Simulation summary

| formula | symmetry | functional | shear modulus [GPa] | Young's modulus [GPa] |
|---|---|---|---|---|
| tetragonal Al2O4V | P-4m2 | r2SCAN+U | 105 | 270 |
| trigonal Al5As5Ba2 | P3m1 | DFT (r2SCAN) | 39 | 96 |
| monoclinic Cu4O24TcV6W | P21/c | r2SCAN+U+rVV10 | 62 | 162 |
| tetragonal Fe2Ga | I4/mmm | DFT (r2SCAN) | 65 | 172 |